Simulation summary

When the P–vacancy complex in Ru (elemental ruthenium) (P6_3/mmc) is calculated with r²SCAN+rVV10 on rescaled r²SCAN geometries (remark: not checked against measurements; the small cell strains the interstitial, raising its energy), the log10 of the vacancies per host atom needed to trap half of the P (100 °C) is -84.7, the log10 of the vacancies per host atom needed to trap half of the P (400 °C) is -47.8 and the log10 of the vacancies per host atom needed to trap half of the P (800 °C) is -30.7.